First-principles data

transition-state theory on optB88-vdW//r²SCAN+rVV10 (no better than guessing on published processes) run on bare Ru(0001) versus methylated amorphous SiO2 (a model of SiOCH), with 2.8 Si-CH3 and 1.4 OH per nm², initial uptake of tricarbonyl(trimethylenemethane)ruthenium after the inhibitor 1-hexyne (100 Pa; a full layer wherever it stays), precursor at 10 Pa (remark: r2SCAN+rVV10 missed its lab check on sticking probabilities; first steps on ideal surfaces, not a film's selectivity; one patch of a glass that a learned potential made; the limits are for a further step that takes 1 s or no time; the slab may have a lower form; this approach missed its lab check on selectivity; uptake on Ru(0001) may be too low; uptake on SiOCH may be too low) finished: lower limit of log10 of the uptake rate on Ru(0001) over that on SiOCH (250 °C) = -68.5, lower limit of log10 of the uptake rate on Ru(0001) over that on SiOCH (350 °C) = -57.6, upper limit of log10 of the uptake rate on Ru(0001) over that on SiOCH (250 °C) = -66.8, upper limit of log10 of the uptake rate on Ru(0001) over that on SiOCH (350 °C) = -54.1